Compound  Case  Theory  Remark  Result
fluorinated α-Al2O3 (0001) surface with an F coverage of 15.3 nm⁻²  ligand transfer F* + Si(CH3)3(OCH3) → OCH3* + SiF(CH3)3, which hands OCH3 to a top Al atom (originally bonded to 3 O and 3 F), A = 1.37 nm² per surface cell  HSE06-D3(BJ)//r2SCAN+rVV10  r2SCAN+rVV10 missed its lab check on barriers; a surface atom is also pulled from its site; the product has a lower form  overall energy barrier, desorption included (largest energy rise from any state to any later state) 2.96 eV
clean Co(0001) single-crystal surface  ordered monolayer of the carboxylic acid C12H24O3 (R-COOH → RCOO* + ½ H2, R = 11-hydroxyundecyl)  r2SCAN+rVV10 on rev-vdW-DF2 geometries  not checked against measurements; a small difference, which magnifies errors  grafting energy per additional molecule between grafting densities of 3.81 and 4.76 nm⁻² (negative = favourable) -2.3 eV; grafting energy per additional molecule between grafting densities of 4.76 and 5.44 nm⁻² (negative = favourable) -3.1 eV
amorphous indium-zinc oxide (1:5 In:Zn)  Zn atom (bonded to 3 O and 1 H; to 4 O without the defect; 1.89 Å from the defect) at an O vacancy holding one H (charge +1; as H on metal; the missing O was bonded to 4 Zn; nearest metals Zn at 1.9 Å, Zn at 1.9 Å, Zn at 2.1 Å, Zn at 2.6 Å and Zn at 3.2 Å)  r2SCAN  such values missed their lab check; a learned potential made the glass  ⁶⁷Zn quadrupolar coupling constant C_Q 26.1 MHz; asymmetry parameter η of the electric field gradient tensor 0.58
one Ne atom on free-standing graphene with a four-atom hole (one C and its three neighbours)  at the penetration transition state  RPBE-D3(0) on r2SCAN+rVV10 geometries  the spin state depends on the k-mesh  total spin moment Ms 0.72 Bohr magnetons